{"formula": "monoclinic HfO2", "sg": "P21/c", "case": "In on Hf's site next to interstitial F", "xc": "HSE", "remark": "In_Hf–F_i can rearrange into a lower defect", "metastable (-/2-) thermodynamic transition level above the valence band edge [eV]": 1.74, "metastable (-/2-) thermodynamic transition level below the conduction band edge [eV]": 3.95}